First-principles data

DFT (LDA) run on SnAt2 [C2/m] finished: conduction-band effective mass = 0.16 m₀
r2SCAN+D3(BJ) run on Sb2SeTe2 [P2/m] finished: conduction-band effective mass = 0.21 m₀
r2SCAN+D3(BJ) run on SnPt2O6 [C2/m], two-dimensional crystal, number of layers: 1 (remark: doubtful) finished: conduction-band effective mass = 1.35 m₀
rev-vdW-DF2 run on Bi2SeSCl2 [Pmc21] finished: conduction-band effective mass = 0.40 m₀
DFT-PBEsol run on Ca3Hf2TiIr3Ga3 [Imm2] finished: conduction-band effective mass = 0.90 m₀
TASK run on AlInGa2O6 [P31] finished: conduction-band effective mass = 0.43 m₀
vdW-DF run on Ca4MgCdP2As2 [Cm] finished: conduction-band effective mass = 0.19 m₀
vdW-DF3-opt1 run on ZrS2 [R-3m], two-dimensional crystal, 3-layer stack finished: conduction-band effective mass = 0.44 m₀